third stable intermediate on the aqueous HF2⁻ pathway for Si-Ge bond breaking in SiH2(GeH3)-GeH3 as a cluster model of SiGe, 6 further explicit waters, etchant at 1 mol/L, associative path; at this point: with the bond broken and a new group on the center | ωB97M-V/SMD//B3LYP-D4 | IAO-derived charge of the silicon center 0.98 e | IAO charge on the leaving Ge -0.40 e
the second intermediate in the aqueous cleavage of the Si-Ge bond of Si(GeH3)(OH)2-GeH3 (a cluster model of SiGe) by F⁻, 2 further explicit waters, etchant at 1 mol/L, associative path; at this point: with the bond broken and a new group on the center | ωB97M-V/SMD//B3LYP-D4 | IAO-derived charge of the silicon center 1.60 e | IAO charge on the leaving Ge -0.38 e | Wiberg index of the Si–F bond just formed 0.60
third intermediate in the aqueous cleavage of the Si-Ge bond of SiH-Ge at a corner of a ten-atom cage cut from silicon and capped with H, as on a (111) face, with Si elsewhere (a cluster model of SiGe) by F⁻, 3 further explicit waters, etchant at 1 mol/L, associative path; at this point: with the bond broken and a new group on the center | ωB97M-V/SMD//B3LYP-D4 | IAO-derived charge of the silicon center 0.74 e | IAO charge on the leaving Ge -0.40 e
fifth transition state in the aqueous cleavage of the Si-Ge bond of Si(OH)F2-GeH3 (a cluster model of SiGe) by HF2⁻, 3 further explicit waters, etchant at 1 mol/L, associative path; at this point: H transfer | ωB97M-V/SMD//B3LYP-D4 | IAO-derived charge of the silicon center 2.05 e | IAO charge on the leaving Ge -0.21 e